Simulation summary

- dissociation of adsorbed SiH2I2 into adsorbed SiH2I and adsorbed I on Ni-terminated δ-Ni2Si(100), axes ordered b < a < c, at a PF3 precoverage of 2.9 nm⁻², in-plane cell area 1.05 nm²: rev-vdW-DF2 (remark: the layer rearranges into a higher form than its reference, and a lower one may exist) Si-I distance in the transition state (breaking bond) 3.65 Å, magnitude of the transition state's imaginary frequency (rigid slab) 37 cm-1, net Bader charge on the adsorbate in the transition state -0.01 e, zero-point correction to the forward barrier 0.00 eV
- surface dissociation step SiCl3I* + * → SiCl3* + I* on Co/Si-terminated CoSi2(110): rev-vdW-DF2 Si-I distance in the transition state (breaking bond) 2.61 Å, magnitude of the transition state's imaginary frequency (rigid slab) 75 cm-1, net Bader charge on the adsorbate in the transition state -0.14 e, zero-point correction to the forward barrier -0.02 eV